PuTe2 (P4/nmm, no. 129), (100) face, 10.9 Å film | DFT (r2SCAN) | workfunction 4.85 eV